DFT results

mTASK run on VBrCl (space group P3m1) (remark: not the ground state; doubtful) finished: mean electron mass = 1.83 m_e
PBEsol+D3(BJ) run on InGeBiS (space group #156) (remark: doubtful) finished: mean electron mass = 0.52 m_e
mBEEF run on SnSrN2 (space group #122) finished: mean electron mass = 0.28 m_e
PBEsol run on K2Na2GeO4 (space group C2/m) finished: mean electron mass = 0.31 m_e
optB88-vdW run on MgPb2Zn2Se5 (space group I-4m2) finished: mean electron mass = 1.38 m_e
PBEsol run on AlRbSbH (space group #156) finished: mean electron mass = 0.14 m_e
r2SCAN run on PoTe3Se8 (space group #5) finished: mean electron mass = 0.14 m_e
r2SCAN run on InSc5N6 (space group #10) finished: mean electron mass = 0.32 m_e